First-principles data

At the r²SCAN level, the (010) alpha-PbF$_{2}$ surface (5.8 Å film) shows an ionization potential of 6.30 eV.
According to HSE06@PBE, a 2D form of ordered InTe$_{0.5}$Se$_{0.5}$ (remark: doubtful) has an ionization potential of 5.96 eV.
According to PBEsol, the (100) γ-P$_{3}$N$_{5}$ surface (space group #44) (3.9 Å film) has an ionization potential of 5.06 eV.
According to RPBE, the (11-20) surface of wurtzite AlAs (space group P63mc) (4.0 Å film) has an ionization potential of 5.46 eV. Experimentally, AlAs (F-43m) has an ionisation energy of 6 eV.
At the PBEsol level, a slab cut parallel to the (100) plane of MgF$_{2}$ (about 9 Å thick, with H for the outermost F) shows an ionization potential of 6.51 eV.
According to r²SCAN, the (010) NbVO$_{5}$ surface (space group #8) (5.5 Å film) has an ionization potential of 6.88 eV.
At the r2SCAN+rVV10 level, the (11-20) surface of MgSnN2 (space group R3m) (3.4 Å film) shows an ionization potential of 5.59 eV.
According to optB88-vdW, a 2D form of ordered W$_{0.5}$Mo$_{0.5}$Se$_{2}$ (space group #51) (4 layers) has an ionization potential of 5.13 eV.